Calculated properties

At the HISS level, the (11-20) surface plane of potassium tantalate (KTaO$_3$) in R-3 (5.4 Å thick film) shows an IP of 7.7 eV. At the PET-OMat-S (machine-learned potential) level, a (10-10)-oriented Sc$_3$Au$_2$CuZn$_3$ surface in P-62m (18.2 Å thick film) shows an E$_{surf}$ of 1.4 J/m². According to DFT (PBEsol), Sr replacing K (Sr$_{K}$) in KCdN$_3$O$_6$ in R3 (site fraction 1/4) has a total spin magnetic moment of the cell of 1 μ_B and a largest on-site spin moment of 0.057 μ_B. At the r2SCAN+D3(BJ)-ATM level, a neutral O interstitial defect (O$_{i}$) in W$_3$Mo in P4/mmm (32-site supercell) shows an average DOS within approximately ±0.4 eV of the Fermi level of 0.476 states/eV per atom.